We ran HSE06 on ZrFe8Mn7La8Ca8O48 [P1, triclinic] and found that its calculated energy gap is 2.60 eV.
We ran r2SCAN on Co7Nb6 μ phase and found that its ρ_calc is 8.94 g/cc, its decomposition energy ΔE_d (compound minus competing phases) is 37 meV per atom, its atomisation energy per atom is 5.59 eV per atom and its D(E_F) is 0.88 per eV per atom.
We ran HSE06 on perovskite InBiO3 [Pna21, orthorhombic] and found that its n-type Fermi surface complexity factor N_v*K* from HSE06 is 2.4, its smallest principal electron effective mass (HSE06) is 1.24 m_e, its largest principal electron effective mass (HSE06) is 5.79 m_e, its smallest HSE06 direct gap between the first and second conduction bands near the band edge is 0.00 eV, its assured electron complexity factor (HSE06) is 2.3 and its assured DOS mass m_d* for electrons from HSE06 is 3.39 m_e.
We ran r2SCAN on the (100) surface of BaTaO3 [Pm-3m] and found that its electron work function is 1.91 eV.